La4RhTe3 in I4132 | r2SCAN+rVV10 | total magnetic moment per atom 0.06 μB/atom
Cu2 Mo1 Te4 in I-42m | r2SCAN | total magnetic moment per atom 0.00 μB/atom
Ag1 Al1 F6 in R-3 | r2SCAN | total magnetic moment per atom 0.25 μB/atom
In1 Nb1 Ni4 in P4/nmm | r2SCAN | total magnetic moment per atom 0.00 μB/atom